Calculated properties

At the r2SCAN level, the Ag8Ga7AlSe8S8(1 0 1) surface [P1] shows a surface energy σ of 0.41 J m-2.
At the r2SCAN level, the MgBeO2(2 1 0) surface [Pna21] shows a surface energy σ of 1.40 J m-2.
At the r2SCAN+rVV10 level, the (01-11) surface of Na2Ba2Mg15 [R-3m] shows a surface energy σ of 0.73 J m-2.
At the r2SCAN+rVV10 level, the (102) surface of MgPtIn [Pnma] (remark: perhaps lowered by a distortion) shows a surface energy σ of 1.14 J m-2.
According to r2SCAN, the (111) surface of Hf2Pt3Zn [P4mm] has a surface energy σ of 1.71 J m-2.
At the r2SCAN+rVV10 level, the In2BiAs(0 0 1) surface [I-42d] shows a surface energy σ of 0.63 J m-2.
At the r2SCAN+rVV10 level, the (100) surface of SrZrO3 [Cmcm] shows a surface energy σ of 1.43 J m-2.
According to r2SCAN, the Pb2HfZrO6(01-12) surface [R3] (differently terminated) (remark: may be polar) has a surface energy σ of 1.14 J m-2.